DFT results

ordered MoSeTe0.75S0.25, two-dimensional (2D) nanosheet by SevenNet-l3i5 (machine-learned potential) -> E_mix (reference: MoSeTe and MoSeS sheets of the same type) -3.512 meV per atom
Hf2Ta3 in C2/m, (100) surface, 6.9 Å film by PBEsol -> DOS near E_F (about ±0.2 eV) 1.287 states/eV per atom